- Hf2P3Se (P4mm, no. 99): DFT-r2SCAN E_f -1.08 eV atom⁻¹
- F15Hg8O4Sb3 (P-1, no. 2): DFT-r2SCAN mass density 6.72 g/cm3, ΔE vs. competing phases 33 meV per atom, cohesive energy 2.88 eV atom⁻¹
- yttrium copper silicide Y6Cu5Si7 (P-62m, no. 189): DFT-PBEsol volume 18.2 Å3/atom
- potassium copper oxide KCuO2 (Cmcm, no. 63), temperature: 300: Boltzmann equation in PET-OMAD, on a structure that the potential relaxed and DFT didn't MLIP-BTE fraction of phonon thermal conductivity arising from intermode tunneling at room temperature 6 %, 4ph share of the total scattering rate of heat-carrying phonons at room temperature (phonon BTE with an ML potential) 18 %, cutoff MFP giving half of the total lattice thermal conductivity at room temperature by the BTE with a machine-learned force field 6.1 nm
- KNa2Al3F12 (C2/m): DFT-r2SCAN volume 14.4 Å3/atom
- rubidium sodium zinc phosphide Rb2Na2ZnP2 (R-3m, no. 166): DFT-r2SCAN mass density 2.56 g/cm3, ΔE vs. competing phases 42 meV per atom, cohesive energy 2.16 eV atom⁻¹
- technetium palladium nitride Tc2Pd4N (R-3m, no. 166): DFT-r2SCAN mass density 11.36 g/cm3, cohesive energy 4.76 eV atom⁻¹, density of states at the Fermi level 1.049 per eV per atom
- sodium mercury tin fluoride Na3Hg6Sn4F23 (C2, no. 5): an independent-particle absorption spectrum (r²SCAN, shifted to HSE06's gap) birefringence (λ = 589 nm) 0.659, refractive index n (λ = 589 nm) 1.88, calculated blueshift of the optical absorption onset from the electronic band gap 0.17 eV